Computed values

compound & symmetry & case & method & remark & result \\
\hline
HfTa$_{3}$V$_{8}$ intermetallic & P3m1 & neutral Ta vacancy defect (Va$_{\mathrm{Ta}}$) (next to 1 Hf, 3 Ta and 12 V), 36-site supercell & HSE & - & mean density of states in a window of roughly ±0.4 eV centred on E$_{F}$ 0.803 states/eV per atom \\
CrIr3Ru2 & Amm2 & - & LAK & - & mean density of states in a window of roughly ±0.4 eV centred on E$_{F}$ 0.756 states/eV per atom \\
MgRhCu$_{2}$ intermetallic & P4/mmm & - & r²SCAN & - & unit-cell parameter a 3.704 Å; c-axis lattice parameter 3.859 Å \\
Ti$_{3}$Co$_{2}$Al$_{3}$ intermetallic & P-62m & (10-10)-oriented surface, 5.8-Å-thick slab & PET-OMat-S (machine-learned potential) & - & surface energy σ 2.2 J m⁻² \\
strontium copper germanide Sr$_{3}$Cu$_{2}$Ge$_{3}$ & Cmcm & neutral Ge self-interstitial (Ge$_{\mathrm{i}}$), 32-site supercell & r²SCAN & - & maximum atomic displacement in the host lattice 0.460 Å \\
barium calcium palladium oxide BaCaPdO$_{3}$ & C2/c & - & GGA-PBEsol & - & volume 15 Å^3/atom \\
Sc4AsPSb2 & P4/mmm & - & HISS & - & mean density of states in a window of roughly ±0.4 eV centred on E$_{F}$ 0.081 states/eV per atom; excess enthalpy over a mechanical mixture of P4/mmm Sc$_{2}$AsSb and P4/mmm Sc$_{2}$PSb 2.053 meV per atom \\
Cs$_{2}$Ba$_{3}$Cu$_{2}$Sb$_{2}$S$_{10}$ & P-1 & Sn substituting for Sb (Sn$_{\mathrm{Sb}}$), substitution level 1/4 & AK13 & - & M$_{tot}$ per cell 0.995 Bohr magnetons; maximum local spin moment 0.168 Bohr magnetons \\
Y$_{2}$Rh$_{3}$Cu intermetallic & R-3m & neutral Cu vacancy defect (Vac$_{\mathrm{Cu}}$), 24-atom supercell, elemental reference states & GGA-PBEsol & - & E$_{f}$ 2.0 eV \\
vanadium gallium carbide V$_{6}$Ga$_{2}$C & - & (101)-oriented slab, about 9 Å thick, orientation given in the ordered crystal's axes, with niobium in place of the outermost vanadium & GGA-PBEsol & - & work function φ 4.0 eV \\
TiCo$_{5}$ intermetallic & Cmmm & (100)-oriented surface, 3.5-Å-thick slab & optB88-vdW & doubtful & work function φ 4.0 eV \\
NaLi5O6 & R32 & - & RPA@r²SCAN & doubtful: it includes the strain energy of another functional's geometry & E$_{form}$ -1.5 eV atom⁻¹ \\
Nb$_{5}$Al$_{3}$ intermetallic & - & (101)-oriented slab, t ≈ 11 Å, outermost Nb atoms replaced with Zr & HSE & - & work function φ 3.8 eV \\
Ag$_{8}$In$_{2}$Sn intermetallic & C2/m & (001)-oriented surface, 12.7-Å-thick slab & MGGAC & - & work function φ 4.3 eV \\
lanthanum molybdenum oxide La$_{2}$MoO$_{5}$ & I4/m & Fe substituting for Mo (Fe$_{\mathrm{Mo}}$), substitution level 1/4 & GGA-PBEsol & - & substitution energy 1.1 eV \\
calcium vanadium oxide Ca$_{2}$V$_{2}$O$_{7}$ & C2/m & - & GGA-PBEsol & - & elastic Debye temperature θ$_{D}$ 431.4 K \\